amorphous In-Zn oxide (In:Zn = 1:3), Zn atom (neighbours O at 1.87, 1.97, 2.07 and 2.20 Å; nearest metal Zn at 2.70 Å; 2.6 Å from the defect) at an O vacancy (charge +2; the missing O was bonded to 1 In and 3 Zn; nearest metals Zn at 1.7 Å, In at 2.0 Å, Zn at 2.6 Å, Zn at 3.1 Å and Zn at 3.2 Å) by LAK on r2SCAN geometries (remark: such values missed their lab check; a learned potential made the glass) => C_Q (e²qQ/h) of ⁶⁷Zn 35.9 MHz, electric field gradient asymmetry parameter 0.65
amorphous InGaZnO<sub>4</sub> cooled from the melt at 3 K/ps, Zn atom (bonded to 5 O; 2.66 Å from the defect) at interstitial H (charge +1; as a hydroxyl; nearest metals Zn at 2.3 Å, Ga at 2.4 Å, Zn at 2.4 Å, In at 2.6 Å and Zn at 2.7 Å) by r2SCAN meta-GGA (remark: such values missed their lab check; a learned potential made the glass) => C_Q (e²qQ/h) of ⁶⁷Zn -15.4 MHz, electric field gradient asymmetry parameter 0.05
a-In-Zn-O (cation ratio In:Zn = 5:1), Zn atom (bonded to 4 O; 2.63 Å from the defect) at interstitial H (charge +1; as a hydroxyl; nearest metals Zn at 2.6 Å, In at 2.7 Å, Zn at 2.8 Å, In at 2.9 Å and In at 3.2 Å) by LAK on r2SCAN geometries (remark: such values missed their lab check; a learned potential made the glass) => C_Q (e²qQ/h) of ⁶⁷Zn -16.4 MHz
amorphous In-Ga-Zn oxide (In:Ga:Zn = 3:2:1), Zn atom (bonded to 4 O; 3.73 Å from the defect) at an O vacancy (charge 0; the missing O was bonded to 2 In, 1 Ga and 1 Zn; nearest metals Zn at 1.7 Å, Ga at 1.7 Å, In at 2.6 Å, In at 3.0 Å and In at 3.7 Å) by LAK on r2SCAN geometries (remark: such values missed their lab check; a learned potential made the glass) => C_Q (e²qQ/h) of ⁶⁷Zn 35.7 MHz
a-In-Zn-O (cation ratio In:Zn = 1:5), Zn atom (bonded to 4 O at 1.92 to 2.12 Å) (the higher in coupling of 2 such), non-defective cell, melt-quench realization 1 by r2SCAN with semicore states (remark: such values missed their lab check; a learned potential made the glass) => C_Q (e²qQ/h) of ⁶⁷Zn 23.7 MHz
amorphous In-Ga-Zn oxide (In:Ga:Zn = 1:1:2), Zn atom (bonded to 4 O at 1.90 to 2.10 Å), defect-free, quenched sample 1 by LAK on r2SCAN geometries (remark: such values missed their lab check; a learned potential made the glass) => C_Q (e²qQ/h) of ⁶⁷Zn 22.3 MHz
a-In–Ga–Zn–O with cation ratio In:Ga:Zn = 2:1:2, Zn atom (bonded to 4 O; 2.49 Å from the defect) at interstitial H (charge +1; as a hydroxyl; nearest metals Zn at 2.5 Å, Zn at 2.5 Å, Zn at 2.5 Å, In at 2.6 Å and In at 2.7 Å) by HSE06 on r2SCAN geometries (remark: such values missed their lab check; a learned potential made the glass; the structure isn't a minimum in HSE06) => C_Q (e²qQ/h) of ⁶⁷Zn -11.4 MHz
a-In–Ga–Zn–O with cation ratio In:Ga:Zn = 1:3:6, Zn atom (bonded to 4 O at 1.86 to 2.11 Å), non-defective cell, melt-quench realization 1 by r2SCAN meta-GGA (remark: such values missed their lab check; a learned potential made the glass) => C_Q (e²qQ/h) of ⁶⁷Zn 27.2 MHz, electric field gradient asymmetry parameter 0.86
a-In–Ga–Zn–O with cation ratio In:Ga:Zn = 1:1:4, Zn atom (bonded to 4 O at 1.89 to 1.98 Å), non-defective cell, melt-quench realization 3 by HSE06 on r2SCAN geometries (remark: such values missed their lab check; a learned potential made the glass) => C_Q (e²qQ/h) of ⁶⁷Zn -13.8 MHz
amorphous In-Ga-Zn oxide (In:Ga:Zn = 3:1:1), Zn atom (bonded to 5 O; 3.35 Å from the defect) at an O vacancy (charge +2; the missing O was bonded to 2 In and 2 Zn; nearest metals In at 2.0 Å, Zn at 2.3 Å, Zn at 2.3 Å, In at 3.0 Å and Zn at 3.4 Å) by r2SCAN meta-GGA (remark: such values missed their lab check; a learned potential made the glass; includes a lasting rearrangement of the glass) => C_Q (e²qQ/h) of ⁶⁷Zn -14.6 MHz, electric field gradient asymmetry parameter 0.59
a-Ga-Zn-O (cation ratio Ga:Zn = 1:5), Zn atom (bonded to 4 O; 3.52 Å from the defect) at an O vacancy holding one H (charge -1; as H on metal; the missing O was bonded to 4 Zn; nearest metals Zn at 1.7 Å, Zn at 2.1 Å, Zn at 2.2 Å, Zn at 2.7 Å and Ga at 3.1 Å) by r2SCAN meta-GGA (remark: such values missed their lab check; a learned potential made the glass; it may ionize in a larger cell; metals trap two of the electrons, and in HSE06 such forms are almost never as stable as charge +1) => C_Q (e²qQ/h) of ⁶⁷Zn 17.8 MHz, electric field gradient asymmetry parameter 0.71
a-Ga-Zn-O (cation ratio Ga:Zn = 5:1), Zn atom (bonded to 4 O; 2.86 Å from the defect) at an O vacancy (charge +2; the missing O was bonded to 1 Ga and 2 Zn; nearest metals Ga at 2.3 Å, Zn at 2.9 Å, Ga at 2.9 Å, Zn at 2.9 Å and Ga at 3.3 Å) by r2SCAN meta-GGA (remark: such values missed their lab check; a learned potential made the glass; the sign means little, as η is near 1) => C_Q (e²qQ/h) of ⁶⁷Zn -24.5 MHz, electric field gradient asymmetry parameter 0.99
amorphous In-Ga-Zn oxide (In:Ga:Zn = 4:2:3), Zn atom (bonded to 4 O; 3.08 Å from the defect) at an O vacancy holding one H (charge -1; as H on metal; the missing O was bonded to 1 In, 1 Ga and 1 Zn; nearest metals Ga at 1.4 Å, In at 1.8 Å, Zn at 2.2 Å, In at 3.2 Å and Zn at 3.3 Å) by HSE06 on r2SCAN geometries (remark: such values missed their lab check; a learned potential made the glass; it may ionize in a larger cell; metals trap two of the electrons, and in HSE06 such forms are almost never as stable as charge +1; the sign means little, as η is near 1) => C_Q (e²qQ/h) of ⁶⁷Zn 29.4 MHz
a-In–Ga–Zn–O with cation ratio In:Ga:Zn = 1:3:2, Zn atom (bonded to 4 O; 3.38 Å from the defect) at interstitial H (charge -1; as a hydroxyl; nearest metals Ga at 2.4 Å, Zn at 2.6 Å, In at 2.9 Å, Zn at 3.0 Å and Zn at 3.0 Å) by HSE06 on r2SCAN geometries (remark: such values missed their lab check; a learned potential made the glass; metals trap two of the electrons, and in HSE06 such forms are almost never as stable as charge +1; includes a lasting rearrangement of the glass) => C_Q (e²qQ/h) of ⁶⁷Zn 25.2 MHz
a-In–Ga–Zn–O with cation ratio In:Ga:Zn = 3:1:2, Zn atom (bonded to 4 O at 1.93 to 2.00 Å), non-defective cell, melt-quench realization 1 by r2SCAN meta-GGA (remark: such values missed their lab check; a learned potential made the glass) => C_Q (e²qQ/h) of ⁶⁷Zn 21.7 MHz, electric field gradient asymmetry parameter 0.51
a-In-Zn-O (cation ratio In:Zn = 1:1), Zn atom (with a share of the trapped electrons; neighbours O at 1.97, 2.03 and 2.11 Å; nearest metal In at 2.73 Å; 2.41 Å from the defect) at interstitial H (charge -1; as a hydroxyl; nearest metals Zn at 2.4 Å, Zn at 2.5 Å, In at 2.5 Å, In at 2.6 Å and In at 2.7 Å) by LAK on r2SCAN geometries (remark: such values missed their lab check; a learned potential made the glass; it may ionize in a larger cell; metals trap two of the electrons, and in HSE06 such forms are almost never as stable as charge +1; includes a lasting rearrangement of the glass) => C_Q (e²qQ/h) of ⁶⁷Zn 11.1 MHz, electric field gradient asymmetry parameter 0.67